Simulation summary

formula	case	functional	remark	result
amorphous 2:1:3 indium-gallium-zinc oxide	Ga atom (bonded to 4 O; 3.31 Å from the defect) at interstitial H (charge -1; as H on metal; nearest metals In at 1.8 Å, Zn at 2.4 Å, Zn at 2.5 Å, In at 2.8 Å and Zn at 3.0 Å)	HSE06 on r2SCAN geometries	such values missed their lab check; a learned potential made the glass; usually not the lowest form at this charge	quadrupole coupling C_Q of ⁷¹Ga -13.1 MHz
amorphous 2:3:1 indium-gallium-zinc oxide	Ga atom (bonded to 4 O and 1 H; to 5 O without the defect; 1.85 Å from the defect) at an O vacancy holding two H (charge 0; as two H on metals; the missing O was bonded to 1 In and 2 Ga; nearest metals In at 1.9 Å, Ga at 2.0 Å, Ga at 2.5 Å, Ga at 3.2 Å and Ga at 3.6 Å)	r2SCAN	such values missed their lab check; a learned potential made the glass; includes a lasting rearrangement of the glass	quadrupole coupling C_Q of ⁷¹Ga -14.9 MHz; field-gradient asymmetry η 0.47
amorphous InGaZnO4 (cooled at 3 K/ps)	Ga atom (bonded to 4 O; 3.23 Å from the defect) at interstitial H (charge -1; as H on metal; nearest metals In at 1.8 Å, Zn at 2.5 Å, Ga at 2.9 Å, In at 3.1 Å and Ga at 3.1 Å)	HSE06 on r2SCAN geometries	such values missed their lab check; a learned potential made the glass; usually not the lowest form at this charge; includes a lasting rearrangement of the glass	quadrupole coupling C_Q of ⁷¹Ga -13.7 MHz
amorphous 1:2:1 indium-gallium-zinc oxide	Ga atom (bonded to 5 O; 3.89 Å from the defect) at an O vacancy (charge +2; the missing O was bonded to 2 Ga and 1 Zn; nearest metals Ga at 1.9 Å, Zn at 2.3 Å, Ga at 2.6 Å, Zn at 3.2 Å and Zn at 3.2 Å)	r2SCAN	such values missed their lab check; a learned potential made the glass	quadrupole coupling C_Q of ⁷¹Ga 11.7 MHz; field-gradient asymmetry η 0.73
amorphous ternary oxide containing gallium and zinc in a mole ratio of 1 to 1	Ga atom (bonded to 4 O; 3.41 Å from the defect) at interstitial H (charge -1; as a hydroxyl; nearest metals Zn at 2.5 Å, Zn at 2.6 Å, Zn at 3.0 Å, Ga at 3.0 Å and Zn at 3.2 Å)	r2SCAN	such values missed their lab check; a learned potential made the glass; metals trap two of the electrons; the sign means little, as η is near 1	quadrupole coupling C_Q of ⁷¹Ga -8.8 MHz; field-gradient asymmetry η 0.99
amorphous Ga-Zn oxide (Ga:Zn = 5:1)	Ga atom (with a share of the trapped electrons; neighbours O at 1.85, 1.90, 1.98 and 2.34 Å; nearest metal Ga at 2.39 Å; 4.15 Å from the defect) at interstitial H (charge -1; as a hydroxyl; nearest metals Ga at 2.4 Å, Zn at 2.5 Å, Zn at 2.5 Å, Ga at 2.6 Å and Ga at 2.7 Å)	LAK on r2SCAN geometries	such values missed their lab check; a learned potential made the glass; metals trap two of the electrons; includes a lasting rearrangement of the glass	quadrupole coupling C_Q of ⁷¹Ga -26.1 MHz; field-gradient asymmetry η 0.29
amorphous 2:1:1 indium-gallium-zinc oxide	Ga atom (bonded to 4 O; 3.22 Å from the defect) at an O vacancy with one H 2.1 Å away (charge -1; as H on metal; the missing O was bonded to 2 In and 1 Ga; the metals nearest to the vacant site are Ga at 1.5 Å, In at 1.7 Å, In at 2.3 Å, Ga at 3.8 Å and In at 3.9 Å)	r2SCAN	such values missed their lab check; a learned potential made the glass; metals trap two of the electrons, and in HSE06 such forms are almost never as stable as charge +1	quadrupole coupling C_Q of ⁷¹Ga 17.1 MHz; field-gradient asymmetry η 0.87
amorphous In-Ga-Zn oxide (In:Ga:Zn = 1:4:1)	Ga atom (bonded to 4 O; to 5 O without the defect; 2.23 Å from the defect) at an O vacancy (charge +2; the missing O was bonded to 1 In and 3 Ga; nearest metals Ga at 2.1 Å, Ga at 2.2 Å, Ga at 2.3 Å, In at 2.5 Å and Ga at 3.1 Å)	HSE06 on r2SCAN geometries	such values missed their lab check; a learned potential made the glass; includes a lasting rearrangement of the glass	quadrupole coupling C_Q of ⁷¹Ga 12.0 MHz